Task: estimate the DFT (r2SCAN) result for intermetallic Zn₂Al (#164) (remark: doubtful).
Answer: mean magnitude of the group velocity on the Fermi surface 12.69 10⁵ m/s, directionally averaged resistivity–mean free path product 8.481 10⁻¹⁶ Ω m² and bulk resistivity × MFP, c direction 10.85 10⁻¹⁶ Ω m²

Task: estimate the DFT (r2SCAN) result for the lithium lanthanum sulfide LiLaS₂ (#164).
Answer: effective mass of electrons 0.79 m_e

Q: What does optB88-vdW give for AlGaSTe (#156)?
A: The cell volume per atom is 26.5 Å³ per atom.

Q: What does r2SCAN+D3(BJ) give for the potassium rubidium thallium oxide KRbTl₂O₂ (#8) (biaxial ε∥ = -1.6%, (010) plane)?
A: The frequency of the lowest Γ-point optical mode (negative values denote imaginary frequencies) is 54.10 cm⁻¹, the mean electronic dielectric constant ε∞ is 4.672 and the directionally averaged long-wavelength refractive index is 2.162.

Q: What does DFT (PBEsol) give for chalcopyrite-type CuN₂P (remark: without LO-TO splitting)?
A: The highest Γ-point phonon frequency is 980 cm⁻¹.

Q: What does hybrid DFT (HSE06) give for the indium gallium aluminum phosphide InGa₃Al₂P₆ (#25)?
A: The calculated minimum direct band gap is 2.094 eV.

Q: What does DFT (r2SCAN) give for intermetallic Au₄Ag₂ZnCd (#139)?
A: The lattice constant a is 4.199 angstrom, the c is 15.71 angstrom, the density ρ is 14.17 g/cc, the ⟨dNN⟩ is 2.854 angstrom, the shortest bond length from Zn to its first coordination sphere is 2.834 angstrom and the longest Zn bond length in the first coordination shell is 2.969 angstrom.

Task: estimate the DFT (r2SCAN) result for the indium gallium aluminum antimonide InGa₂AlSb₄ (#160).
Answer: formation enthalpy -0.22 eV/atom

Task: estimate the DFT (PBEsol) result for intermetallic TaRhNi₂ (#123).
Answer: incompressibility 260 GPa

Task: estimate the DFT (PBEsol) result for the titanium vanadium molybdenum silicide Ti₂VMoSi₄ (#25).
Answer: DOS near EF (about ±0.2 eV) 0.564 states/eV per atom

Task: estimate the DFT (PBEsol) result for intermetallic TiPd₂Zn₃ (#99).
Answer: calculated E_gap 0.00 eV

Task: estimate the TPSS result for Hf2Al (P63/mmc).
Answer: DOS near EF (about ±0.2 eV) 0.826 states/eV per atom

Task: estimate the DFT (r2SCAN) result for the calcium zinc platinum germanide CaZnPtGe₂ (#119).
Answer: formation enthalpy -0.61 eV/atom

Q: What does DFT (PBEsol) give for the calcium gold aluminum germanide Ca₃AuAl₃Ge₂ (#189)?
A: The formation enthalpy is -0.66 eV/atom.

Q: What does rVV10 give for Ge₃S₄Se₄Si (#1)?
A: The cell volume per atom is 26.1 Å³ per atom.

Task: estimate the PET-OMAD-S (machine-learned potential) result for Cd₃MgS₃Te (#160).
Answer: frequency of the lowest Γ-point optical mode (negative values denote imaginary frequencies) 46.27 cm⁻¹